Hf2MoZn2 (Cmmm), W substituting for Mo, 1 in 7 by DFT-PBEsol => substitution energy E_sub 0.32 eV
MnCaCl4 (P2/m, No. 10) by rVV10 => mean atomic volume 25.0 Å³/atom